First-principles data

CsRbAgSb (space group P21/m) by r2SCAN → hole mass (harmonic mean over directions) 1.896 m_e